Calculations on the aluminum–lithium complex (Al_{Si}–Li_{i}) in low quartz (O2Si) (charge +1, spin 1/2, about C1 symmetry, nucleus: Al with 4 O at 1.67 to 1.82 Å and 1 Li at 2.58 Å, part of the defect, 1.82 Å from the atom with the most spin) with r2SCAN on HSE06 geometries (remark: HSE06, which gave the structure, may spread the hole too far; the isotropic part lacks core polarization) yield a ²⁷Al Fermi contact coupling A_iso of -22.1 MHz and a ²⁷Al anisotropic hyperfine constant b (A∥ = a + 2b) of 0.85 MHz. Calculations on a B atom (in BF2; bonded to 2 F, and to N of the surface) of reacted BF3 (split into BF2 (on N and Si) and F (on Si)) on pristine β-Si3N4(0001) (coverage 0.67 per nm²) with r2SCAN on r2SCAN+rVV10 geometries (remark: the surface is metastable, as it has a lower form; other products may be lower) yield a Bader charge on B in the ground state of 2.36 e. Calculations on the reaction cyclo[CH2CH2CHCHCH]* → CpH* + H* on Mo/Si-terminated tetragonal MoSi2(110) with RPBE//rev-vdW-DF2 yield an activation energy from the adsorbed reactant of 0.50 eV. With r2SCAN-D4/SMD//B3LYP-D4, we obtain for Si–Ge bond cleavage in SiH(GeH3)2-GeH3 (a cluster model of SiGe) by aqueous F⁻ in the presence of NH4⁺ (3 further explicit waters, etchant at 1 mol/L, its parts already together, associative path) (remark: this method missed its lab check) a Gibbs energy change ΔG for forming the prereaction complex from the separated reactants at 25 °C of 30.9 kJ mol⁻¹, a free energy of intermediate 1 (adduct) at 25 °C with respect to the separated reactants of 58.9 kJ mol⁻¹, a Gibbs free energy of the second intermediate (bond cleaved, new group on the central atom) relative to the separated reactants at 25 °C of 87.8 kJ mol⁻¹, a relative Gibbs energy of TS3 at 25 °C (Si-O bond formation and H transfer, separated reactants = 0) of 90.9 kJ mol⁻¹ and a G(product complex) − G(separated reactants) at 25 °C of 6.0 kJ mol⁻¹. With r2SCAN, we obtain for a Si dangling bond (backed by three Si, a centre of the Pb family) near the interface of SiO2 on Si0.75Ge0.25(110) coherently strained to Si (0.9 Å into the Si0.75Ge0.25 from interface 1, total charge -1, reaction: Si-H + H in a bond of the channel → bare Si + H2) (remark: one path at one site in one model; the bonds that change differ from those named; the same calculation in HSE06 missed its lab check) an Ea (forward) of 0.67 eV, a backward barrier of 0.88 eV and a reaction energy, ΔE of -0.21 eV. Calculations on the band of the antisymmetric Hf-O stretch of O bonded to three Hf and Mo (mixed with the Hf-O stretch of O bonded to Hf and Mo; Mo-O stretch of O bonded to three Hf and Mo; one mode per cell) at the reacting site after the step O-H* + MoO2Cl2 → O-MoO2Cl* + HCl on hydroxylated m-HfO2(-111) with 2.3 terminal and 2.3 bridging OH groups per nm² (1.3 nm² cell) with PBEsol (remark: not checked against measurements; the product may have lower forms; less sure, as it couples to atoms that were held) yield a per-cell infrared absorption intensity for light polarized normal to the surface of 1.0 km/mol. With ωB97M-V/SMD//B3LYP-D4 with no outer waters, we obtain for the aqueous species In(C3H4N2)3(H2O)3³⁺ (octahedral, singlet, ligand bound by 3 ring N, protonated at ring N ×3; ligand, in any protonation state: imidazole) a HOMO level of -9.568 eV, an E_LUMO (possibly a diffuse state) of 0.161 eV, a ΔG_solv (implicit solvent) of -1496.3 kJ mol⁻¹ and a dipole moment about the center of mass of 10.01 D. Calculations on adsorbed (CH3)3CNH2 on Ru(0001) bearing 1.3 preadsorbed 1,5-cyclooctadiene (cod) molecules per nm² (1.59 nm² cell, cod: 1,5-cyclooctadiene) with RPBE//rev-vdW-DF2 (remark: the same calculation in rev-vdW-DF2 missed its lab check on clean surfaces; the clean surface's cell may differ in width) yield a shift in adsorption energy vs. the clean surface (positive if weaker) of 0.33 eV.